compound; symmetry; system; functional; remark; result
trigonal zirconium carbide Zr48C; P-31m, trigonal; treated as non-magnetic; r²SCAN; -; E_form -0.03 eV/atom
Nd2PdO4; Cmce; -; HSE06; 4f levels left out; calculated electronic band gap 1.53 eV
BiSe2; C2/m; -; HSE06; -; calculated smallest direct gap 1.22 eV
monoclinic ordered CdGeAs1.5P0.5; C2, monoclinic; -; r²SCAN; -; E_form -0.15 eV/atom
monoclinic NiCaGe2O6; C2/c, monoclinic; neutral oxygen vacancy (V_O); r2SCAN+U; -; total magnetic moment difference (cell with one vacancy minus perfect cell) 0.00 Bohr magnetons
tetragonal barium zirconium oxide BaZrO3; I4/mcm, tetragonal; -; r2SCAN+rVV10; -; magnetic moment per atom 0.00 μB/atom
W7Mo; R-3m; -; revTPSS; -; "volumetric mass density 18.37 g/cm^3; density of states at the Fermi level 0.41 per eV per atom"
AgCuAl2O4; P-6m2; (11-20) surface; r2SCAN+rVV10; -; γ_surf 1.68 J/m2
Ca5TeS4; I4/mmm; -; r²SCAN; -; calculated electronic band gap 2.17 eV
orthorhombic silver cadmium gallium sulfide AgCd2GaS4; Pmn21, orthorhombic; -; an optimally tuned hybrid (PBE-based); -; "SR exact-exchange weight from optimal tuning 27.9 %; ⟨r²⟩ − ⟨r⟩² of the Wannier function used for tuning 2.56 Å²"
tetragonal Cr7ScSr16Sb8O48; I4/m, tetragonal; -; r2SCAN+U; -; magnetic moment per atom 0.04 μB/atom
tetragonal hafnium telluride Hf2Te; P4/nmm, tetragonal; -; r2SCAN+rVV10; -; E_form -0.58 eV/atom
tetragonal nickel zirconium nitride NiZr2N2; I4/mmm, tetragonal; -; r²SCAN; -; mean atomic volume 12.1 Å³ per atom
trigonal SrLi2SiO4; P3121, trigonal; -; r2SCAN+rVV10; -; E_form -2.94 eV/atom
triclinic manganese gallium selenide MnGa11Se30; P1, triclinic; -; r2SCAN+rVV10; -; "volumetric mass density 5.02 g/cm^3; energy above the convex hull of competing phases 38 meV/atom; E_coh 3.27 eV/atom"
Co14Cu; P42/mnm; -; r²SCAN; -; lowest antisite pair formation energy -0.12 eV